First-principles data

PET-OMAD-S (machine-learned potential) gives Sc₂GaAl (space group Cmmm) (+1.6% biaxial strain in the (100) plane) an energy relative to the unstrained cell of 3.896 meV/atom and a mean in-plane stress, positive in tension of 2.062 GPa. PBE+D3(BJ) predicts that Cd₂PI (space group R3m) (-0.75% biaxial strain in the (0001) plane) has an energy relative to the unstrained cell of 1.153 meV/atom and a mean in-plane stress, positive in tension of -0.790 GPa. MEAM (force field) gives CoPd (space group R3̄m) (+0.75% uniaxial strain along [0001]) an energy relative to the unstrained cell of 0.736 meV/atom and a uniaxial stress, positive in tension of 2.401 GPa. DFT (PBE) predicts that NbP (space group I41md) (+0.75% biaxial strain in the (001) plane) has an energy relative to the unstrained cell of 1.906 meV/atom and a mean in-plane stress, positive in tension of 2.321 GPa. PBE+D3 predicts that BiSb3SeTe5 (space group Cm) (-1.5% biaxial strain in the (100) plane) has an energy relative to the unstrained cell of 3.359 meV/atom and a mean in-plane stress, positive in tension of -1.119 GPa. vdW-DF predicts that MgBi₂TiO₆ (space group R3̄) (+3% biaxial strain in the (0001) plane) has an energy relative to the unstrained cell of 17.46 meV/atom and a mean in-plane stress, positive in tension of 6.653 GPa. MACE-MPA-0 (machine-learned potential) predicts that GaScAl₂O₆ (space group R3) (+1.6% biaxial strain in the (11-20) plane, other dimensions held) has an energy relative to the unstrained cell of 6.707 meV/atom and a mean in-plane stress, positive in tension of 6.584 GPa. PET-OMat-S (machine-learned potential) gives a two-dimensional (2D) nanosheet of InSbSeTe₂ (-1% biaxial strain in its plane) an energy relative to the unstrained cell of 1.551 meV/atom and a mean in-plane stress, positive in tension of -0.825 N/m. DFT (PBE) predicts that Na₂BiSbO₆ (space group R3) (+1% biaxial strain in the (0001) plane, other dimensions held) has an energy relative to the unstrained cell of 1.844 meV/atom and a mean in-plane stress, positive in tension of 2.333 GPa. rSCAN gives HfFeSe (space group F4̄3m) (+2.4% uniaxial strain along [111], other dimensions held) (remark: doubtful: it includes the strain energy of another functional's geometry) an energy relative to the unstrained cell of -0.772 meV/atom. DFT (PBEsol) gives CuPt-ordered InGaAs₂ (+2% biaxial strain in the (0001) plane, other dimensions held) an energy relative to the unstrained cell of 8.474 meV/atom and a mean in-plane stress, positive in tension of 2.638 GPa. MACE-MPA-0 (machine-learned potential) predicts that a two-dimensional (2D) nanosheet of WS₂ (+2% biaxial strain in its plane) has an energy relative to the unstrained cell of 11.51 meV/atom and a mean in-plane stress, positive in tension of 2.983 N/m. PET-OMAD-S+D3(BJ) (machine-learned potential) predicts that Hf₃TiS₈ (space group P2/m) (+1.5% biaxial strain in the (001) plane, other dimensions held) has an energy relative to the unstrained cell of 4.514 meV/atom and a mean in-plane stress, positive in tension of 2.423 GPa. PET-OMat-S (machine-learned potential) predicts that Ge₃Si₃N₈ (space group P6̄) (+2% uniaxial strain along [0001]) has an energy relative to the unstrained cell of 5.757 meV/atom and a uniaxial stress, positive in tension of 7.887 GPa. DFT (PBEsol) predicts that Cu₃Mn (space group Pmmm) (+3% biaxial strain in the (001) plane, other dimensions held) (remark: doubtful) has an energy relative to the unstrained cell of 18.97 meV/atom. DFT (PBEsol) gives W2MoSi6 (space group C222) (-0.5% biaxial strain in the (001) plane) an energy relative to the unstrained cell of 0.931 meV/atom and a mean in-plane stress, positive in tension of -2.275 GPa. PBEsol+D3(BJ) gives Ruddlesden-Popper Ba2PbO4 (space group I4/mmm) (+5.4% shear strain between [001] and [110]) an energy relative to the unstrained cell of 6.529 meV/atom and a shear stress of 2.232 GPa. MACE-MPA-0 (machine-learned potential) predicts that Ge₃Si (space group P6₃mc) (-1.6% biaxial strain in the (0001) plane) has an energy relative to the unstrained cell of 6.399 meV/atom and a mean in-plane stress, positive in tension of -2.922 GPa. PET-OMat-S (machine-learned potential) predicts that Au₃CuSn₄ (space group P2/m) (+3% uniaxial strain along [001], other dimensions held) has an energy relative to the unstrained cell of 5.455 meV/atom and a uniaxial stress, positive in tension of 2.596 GPa. DFT (PBEsol) predicts that La₂LuAlO₆ (space group C2/m) (-3.6% uniaxial strain along [010], other dimensions held) has an energy relative to the unstrained cell of 15.97 meV/atom and a uniaxial stress, positive in tension of -11.30 GPa. PET-OMat-S (machine-learned potential) predicts that monoclinic WO₃ (space group P2₁/c) (+1.6% biaxial strain in the (001) plane) (remark: doubtful) has an energy relative to the unstrained cell of 9.159 meV/atom and a mean in-plane stress, positive in tension of 5.465 GPa. DFT-LDA gives Ti₂N₂O (space group Cmc2₁) (+1.5% uniaxial strain along [100]) an energy relative to the unstrained cell of 1.216 meV/atom and a uniaxial stress, positive in tension of 1.667 GPa. PET-OMat-S (machine-learned potential) gives Nb₂MoO₆ (space group P4₂/mnm) (-2.25% uniaxial strain along [001], other dimensions held) (remark: doubtful: it relaxed to a cell whose proportions differ from the given one's by over 8%) an energy relative to the unstrained cell of 4.926 meV/atom and a uniaxial stress, positive in tension of -5.677 GPa. r2SCAN meta-GGA predicts that Sc2In3AlN6 (space group Pm) (+2% uniaxial strain along [100]) has an energy relative to the unstrained cell of 3.951 meV/atom and a uniaxial stress, positive in tension of 5.513 GPa. PET-OMAD-S (machine-learned potential) predicts that γ-TiH (space group P4₂/mmc) (+1.5% biaxial strain in the (001) plane) has an energy relative to the unstrained cell of 0.926 meV/atom and a mean in-plane stress, positive in tension of 1.076 GPa. DFT (PBEsol) gives kesterite Cu₂ZnSnSe₄ (space group I4̄) (+1.5% biaxial strain in the (001) plane) an energy relative to the unstrained cell of 2.221 meV/atom and a mean in-plane stress, positive in tension of 1.044 GPa. DFT (PBE) predicts that Te-I (+2% biaxial strain in the (0001) plane, other dimensions held) has an energy relative to the unstrained cell of 2.568 meV/atom and a mean in-plane stress, positive in tension of 0.571 GPa. DFT-LDA predicts that Al₂NP (space group P3m1) (-0.5% biaxial strain in the (0001) plane) has an energy relative to the unstrained cell of 0.508 meV/atom and a mean in-plane stress, positive in tension of -1.161 GPa. DFT (PBEsol) predicts that Fe₃Ni₂ (space group C2/m) (+2.4% biaxial strain in the (100) plane, other dimensions held) (remark: doubtful) has an energy relative to the unstrained cell of 15.56 meV/atom. optB88-vdW gives Se (space group P3121) (-1% uniaxial strain along [0001]) an energy relative to the unstrained cell of 0.463 meV/atom and a uniaxial stress, positive in tension of -0.526 GPa. DFT (PBE) predicts that Pd₅Hg (space group P3m1) (+1% biaxial strain in the (11-20) plane, other dimensions held) has an energy relative to the unstrained cell of 3.248 meV/atom and a mean in-plane stress, positive in tension of 3.026 GPa. PBE+D3(BJ) gives TaPtSe₄ (space group C2/c) (-0.75% uniaxial strain along [010]) an energy relative to the unstrained cell of 0.467 meV/atom and a uniaxial stress, positive in tension of -0.825 GPa.